Simulation summary

crystal & case & method & remark & r(Cl–Al) for the newly formed bond, product [Å] \\
\hline
amorphous AlF3 & ligand transfer F* + SiCl2(CH3)2 → Cl* + SiFCl(CH3)2, which hands Cl to a top Al atom (originally bonded to 5 F), surface area of 1.39 nm² per cell & r2SCAN+rVV10 & one site of one small amorphous model & 2.08 \\
amorphous Al2O3 with 7.2 F/nm² & ligand transfer F* + BCl3 → Cl* + BFCl2, which hands Cl to a top Al atom (originally bonded to 2 O and 2 F), surface area of 1.11 nm² per cell & r2SCAN+rVV10 & one patch of a glass that a learned potential made; the surface is metastable, as it has a lower form & 2.08 \\